Computed values

DFT (PBEsol) gives GeHf3O8 (C2, No. 5) (shear strain of +1.12% between the [001] and [010] directions) a ΔE vs. the undeformed cell of 0.188 meV atom⁻¹ and a shearing stress of 0.221 GPa.